Na₃NdAc₂Te₆ in C2/m
functional: r2SCAN+rVV10
ΔHf: -1.6 eV atom⁻¹

V2WRu5 in Pbam
functional: r2SCAN meta-GGA
ΔHf: -0.1 eV atom⁻¹